Simulation summary

When a two-dimensional crystal of ordered W0.5Mo0.5Se2 (in-plane εxx = εyy = +1.2%) is calculated with PBE, the E_vac − E_CBM is 3.76 eV.

We ran PBEsol on a sheet of MoSe2 (+1% biaxial strain in its plane) and found that its E_vac − E_CBM is 3.91 eV.

We ran HSE06@PBE on a two-dimensional crystal of MoO2Br2 and found that its E_vac − E_CBM is 5.04 eV.

We ran r²SCAN on a sheet of GeSb2S2Te2 (-1.6% biaxial strain in its plane) (remark: doubtful) and found that its E_vac − E_CBM is 5.34 eV.

When a two-dimensional crystal of GeSb2S4 is calculated with LDA (remark: doubtful), the E_vac − E_CBM is 6.20 eV.

We ran r²SCAN on a sheet of ScSbTe3 (remark: doubtful) and found that its E_vac − E_CBM is 3.54 eV.

When a two-dimensional crystal of Sb2OS2 (εyy = +4.8%, other strain components zero, y in-plane and ⊥ shortest lattice vector) is calculated with LAK, the E_vac − E_CBM is 3.14 eV.

We ran LDA on a two-dimensional crystal of MoTe2 and found that its E_vac − E_CBM is 3.94 eV.

When a two-dimensional crystal of BiAsSe2Te is calculated with TPSS (remark: doubtful), the E_vac − E_CBM is 4.88 eV.

We ran PBE+D4 on a two-dimensional crystal of As and found that its E_vac − E_CBM is 3.82 eV.

When a sheet of Mo2SSe3 is calculated with r²SCAN (remark: doubtful), the E_vac − E_CBM is 3.78 eV.

We ran PBEsol on a two-dimensional crystal of PbSnNF (in-plane εxx = εyy = -1.2%) and found that its E_vac − E_CBM is 5.07 eV.

We ran PBE+D3 on a two-dimensional crystal of Sn3S4Se2 (+0.75% in-plane uniaxial strain perpendicular to the shortest lattice vector) and found that its E_vac − E_CBM is 5.18 eV.

When a two-dimensional crystal of CaO is calculated with SCAN, the E_vac − E_CBM is 1.06 eV.

When a two-dimensional crystal of Hf2TiS3Se3 is calculated with SCAN, the E_vac − E_CBM is 5.40 eV.

We ran LDA on a two-dimensional crystal of ordered W0.5Mo0.5Te2 and found that its E_vac − E_CBM is 3.85 eV.

When a two-dimensional crystal of HfSn3S8 is calculated with PBEsol, the E_vac − E_CBM is 5.84 eV.

We ran r²SCAN on a two-dimensional crystal of ordered GaSe0.5S0.5 (remark: doubtful) and found that its E_vac − E_CBM is 3.51 eV.

When a two-dimensional crystal of GeBi2Te4 (+1% in-plane uniaxial strain perpendicular to the shortest lattice vector) is calculated with PBEsol (remark: doubtful), the E_vac − E_CBM is 4.47 eV.

When a sheet of Re3Te2Se2Br (+1.5% biaxial strain in its plane) is calculated with revTPSS, the E_vac − E_CBM is 5.03 eV.

When a two-dimensional crystal of TiSSe (cell parameters taken from MoSSe) is calculated with PW91 (remark: doubtful), the E_vac − E_CBM is 5.64 eV.

When a sheet of Sn2SeS3 (+1.5% biaxial strain in its plane) is calculated with HSE06@PBE, the E_vac − E_CBM is 5.15 eV.

We ran PBEsol on a two-dimensional crystal of W3S4Se2 (remark: doubtful) and found that its E_vac − E_CBM is 3.41 eV.

We ran HSE06@PBE on a two-dimensional crystal of ordered BiSbTe1.5Se1.5 and found that its E_vac − E_CBM is 4.71 eV.